DFT results

Si(100)-(2×1), with one Cl on each dimer atom, etch step Cl(g) → Cl (on the site's own Si), with the surface's Ge-Si (the named bond) parted (the first reaction of Cl• near the Si-Ge back bond of (*Ge)(*Si)SiCl2; once the site has reacted with 1 Cl2; Ge in place of one of the site's Si neighbours), 1.18 nm² cell; HSE06-D3(BJ)//r²SCAN+rVV10 (remark: not checked against measurements; includes the strain of a crowded layer; without the halogen atom's spin-orbit coupling); adsorption energy E_ads prior to reaction, with negative values for exothermic adsorption: -0.33 eV
(101)-oriented α-cristobalite SiO2 with 4.9 single surface silanol groups per square nanometer, etch step (*O)3Si(CF3) + H2O(g) → (*O)2Si(CF3)(OH) + *OH (H2O breaking the Si-O back bond), 1.63 nm² supercell; rev-vdW-DF2//r²SCAN+rVV10 (remark: not checked against measurements); adsorption energy ΔE_ads of the unreacted species (more negative = more strongly bound): -0.53 eV; reaction energy ΔEr (product relative to isolated reactants): -0.02 eV; ΔE_rxn (separated reactants → product, best site found): -0.16 eV
fluorinated (111) surface of cubic bixbyite In2O3, 3.4 F atoms/nm², ligand transfer F* + Si(CH3)3(NMe2) → NMe2* + SiF(CH3)3, which hands NMe2 to a top In atom (originally bonded to 3 O and 3 F), surface unit cell of 1.78 nm²; HSE06-D3(BJ)//r²SCAN+rVV10 (remark: not checked against measurements); adsorption energy E_ads prior to reaction, with negative values for exothermic adsorption: -1.01 eV; energy change from the separated reactants to the products as adsorbed, desorption not included: 0.11 eV; energy of reaction from isolated reactants to desorbed products, with the surface in its most stable structure found: -0.37 eV
Si0.5Ge0.5(100), with OH on each dimer's Si and H on its Ge, on alternate sides of the row, etch step (*Ge)2(*GeH)Si(OH) + HCl(g) → (*Ge)2(*GeH)SiCl + H2O(g) (HCl replacing OH), at the Si that starts bonded to O at 1.66, Ge at 2.39, Ge at 2.39 and Ge at 2.46 Å, whose 1.66 Å bond breaks, 1.22 nm² cell; HSE06-D3(BJ)//r²SCAN+rVV10 with a CCSD(T) cluster correction (remark: not checked against measurements; one random arrangement of the alloy); adsorption energy ΔE_ads of the unreacted species (more negative = more strongly bound): -0.39 eV; ΔE (separated reactants → separated products): -0.21 eV; energy of reaction from infinitely separated reactants to surface-bound products prior to desorption: -0.59 eV; desorption energy E_des of the volatile product: 0.38 eV
Ge(001)-(2×1) with all other surface sites capped by H, reaction SiHCl3(g) → SiCl3* + H* (dissociative adsorption) at the two atoms of one dimer (bare Ge and bare Ge), surface cell area 2.56 nm²; HSE06-D3(BJ)//r²SCAN+rVV10 with a ωB97M-V cluster correction (remark: not checked against measurements); E_ads of the unreacted molecule (negative = bound): -0.55 eV; ΔE_rxn from the separated reactants to the product: -2.05 eV
clean (001) surface of silicon with 2×1 periodicity, reaction AsH3(g) → AsH2* + H* (dissociative adsorption; AsH2 goes to the Si atom and H to the P atom) at the two atoms of one dimer (bare Si and bare P), surface cell area 2.36 nm²; HSE06-D3(BJ)//r²SCAN+rVV10 (remark: not checked against measurements; its electronic state is in doubt; the adsorbed state is at another site); E_ads of the unreacted molecule (negative = bound): -1.12 eV
amorphous Al2O3 surface bearing 7.2 OH groups per nm², reaction O-H* + HfCl4 → O-HfCl3* + HCl (first ligand exchange), surface cell area 1.11 nm²; rev-vdW-DF2//r²SCAN+rVV10 (remark: not checked against measurements; one patch of a glass that a learned potential made; other bonds change too); E_ads of the unreacted molecule (negative = bound): -2.13 eV; ΔE_rxn from the separated reactants to the separated products: -1.12 eV; E_rxn with the gaseous product still adsorbed, relative to the separated reactants: -1.34 eV; desorption energy of the gas-phase product: 0.22 eV
fluorinated wurtzite ZnO(10-10), with 11.9 F per nm², ligand transfer F* + SiCl4 → Cl* + SiFCl3, which hands Cl to a top Zn atom (originally bonded to 4 F and 1 O; already with 1 Cl in place of as many F), 1.34 nm² cell; rev-vdW-DF2//r²SCAN+rVV10 (remark: not checked against measurements; the surface is metastable, as it has a lower form); adsorption energy E_ads prior to reaction, with negative values for exothermic adsorption: -0.37 eV; ΔE_rxn (separated reactants → separated products): -0.91 eV; energy change from the separated reactants to the products as adsorbed, desorption not included: -1.25 eV; desorption energy of the volatile product: 0.35 eV
amorphous Si3N4 with 4.3 NH2 and 4.3 NH per nm², reaction N-H* + Hf(NMe2)4 → N-Hf(NMe2)3* + HNMe2 (first ligand exchange), 1.16 nm² cell; HSE06-D3(BJ)//r²SCAN+rVV10 (remark: not checked against measurements; a more strongly bound state lies off this path; one patch of a glass that a learned potential made); E_ads of the unreacted molecule (negative = bound): -1.25 eV
pristine Rh(111) surface, etch step SF6(g) → 3 F (each on 1 Rh) + SF3 (near the surface, with no covalent bond to it), where the SF3 is held as a cation (SF6 breaking its S-F bond), surface unit cell of 0.99 nm²; RPBE//r²SCAN+rVV10 (remark: not checked against measurements; its electronic state is in doubt; r2SCAN+rVV10's magnetism here may be an artefact); adsorption energy E_ads prior to reaction, with negative values for exothermic adsorption: 0.23 eV; ΔE from the separated reactants to the product: -0.94 eV
amorphous AlF3, ligand transfer F* + SiCl4 → Cl* + SiFCl3, which hands Cl to a top Al atom (originally bonded to 5 F), 1.39 nm² cell; RPBE//r²SCAN+rVV10 (remark: not checked against measurements; one site of one small amorphous model); adsorption energy E_ads prior to reaction, with negative values for exothermic adsorption: 0.19 eV; ΔE_rxn (separated reactants → separated products): -0.14 eV; energy change from the separated reactants to the products as adsorbed, desorption not included: 0.12 eV; desorption energy of the volatile product: -0.25 eV
4H-SiC(11-20) with H on all other sites, reaction Al(CH3)3(g) → Al(CH3)2* + CH3* (dissociative adsorption; Al(CH3)2 goes to the C atom and CH3 to the Si atom) at two bonded surface atoms (bare Si and bare C), surface cell area 1.07 nm²; r²SCAN+rVV10 (remark: not checked against measurements); E_ads of the unreacted molecule (negative = bound): -0.90 eV; ΔE_rxn from the separated reactants to the product: -3.30 eV
otherwise hydrogen-terminated silicon (001)-(2×1) with one gallium atom in the nearest equivalent top site not bonded to the reaction site, reaction Si2H6(g) → SiH3* + SiH3* (dissociative adsorption) at the two atoms of one dimer (bare Si and bare Si), Ga not H-terminated, 2.36 nm² slab cell; HSE06-D3(BJ)//r²SCAN+rVV10 (remark: not checked against measurements); E_ads of the unreacted molecule (negative = bound): -0.79 eV; ΔE_rxn from the separated reactants to the product: -2.90 eV
hydroxylated rutile-phase SnO2(110) bearing 4.7 terminal and 4.7 bridging OH groups per nm², reaction O-H* + ZnCl2 → O-ZnCl* + HCl (first ligand exchange), surface cell area 1.29 nm²; r²SCAN+rVV10 (remark: not checked against measurements; sensitive to the slab's thickness); E_ads of the unreacted molecule (negative = bound): -1.63 eV; ΔE_rxn from the separated reactants to the separated products: -0.15 eV; E_rxn with the gaseous product still adsorbed, relative to the separated reactants: -0.69 eV; desorption energy of the gas-phase product: 0.55 eV
clean (-111) facet of monoclinic HfO2, reaction Hf(NMe2)4 → Hf(NMe2)3* + NMe2* (dissociative adsorption), surface cell area 1.31 nm²; r²SCAN+rVV10 (remark: not checked against measurements); E_ads of the unreacted molecule (negative = bound): -3.91 eV; reaction energy ΔE, separated reactants → product, at the most favorable site found: -4.19 eV
hydroxylated MgO(111) at a bridging OH density of 13.1 nm⁻², reaction O-H* + MoO2Cl2 → O-MoO2Cl* + HCl (first ligand exchange), surface cell area 0.91 nm²; rev-vdW-DF2//r²SCAN+rVV10 (remark: not checked against measurements); E_ads of the unreacted molecule (negative = bound): -1.12 eV; ΔE_rxn from the separated reactants to the separated products: -1.07 eV; energy of reaction from isolated reactants to isolated products, at the best site identified: -1.28 eV; E_rxn with the gaseous product still adsorbed, relative to the separated reactants: -1.49 eV; desorption energy of the gas-phase product: 0.42 eV